DFT results

Al4B4P2Sb5As (space group P1, triclinic) / DFT (r2SCAN) / energy of mixing from Al2B2PAs3 and Al2B2PSb3 in the Cm structure 45.23 meV/atom